formula & system & method & remark & result \\
\hline
GaN & H$_{i}$-H$_{i}$ pair, charge 0, atom: N with 4 Ga at 1.94 to 1.98 Å, 2.2 Å from the defect & PBEsol ΔSCF on r2SCAN geometries & such values missed their lab check & ΔE$_{B}$(N 1s) relative to the perfect crystal -0.09 eV \\
decomposition step of surface-bound cyclic CH$_{2}$CH$_{2}$CH$_{2}$CH$_{2}$CH to cyclic CH$_{2}$CH$_{2}$CH$_{2}$CHCH plus adsorbed H on Rh(111) & - & rev-vdW-DF2 & this method missed its lab check; the saddle is mainly another motion than the bond's breaking & activation barrier relative to the adsorbed reactant 0.24 eV \\
gas-phase dissociation BMe2Cl⁺ → BMeCl + CH3⁺ & - & ωB97M-V//ωB97X-D3(BJ) & not checked against measurements & energy of dissociation at 0 K 4.02 eV \\
gaseous Mo(CF3)F5 & name: pentafluoro(trifluoromethyl)molybdenum & binary-encounter-Bethe (BEB) theory on Hartree-Fock orbitals with an ωB97M-V threshold & not checked against measurements; Hartree-Fock's electronic state may differ from DFT's & ⟨σ$_{ion}$ v⟩ for Maxwellian electrons at kT_e = 2 eV 2.2e-17 m³/s; ⟨σ$_{ion}$ v⟩ for Maxwellian electrons at kT_e = 3 eV 3.1e-16 m³/s; ⟨σ$_{ion}$ v⟩ for Maxwellian electrons at kT_e = 5 eV 3.8e-15 m³/s; ⟨σ$_{ion}$ v⟩ for Maxwellian electrons at kT_e = 10 eV 3.7e-14 m³/s \\